First-principles data

sodium hexafluoroantimonate (NaSbF6) (R-3, #148) by DFT-r2SCAN => static relative permittivity 4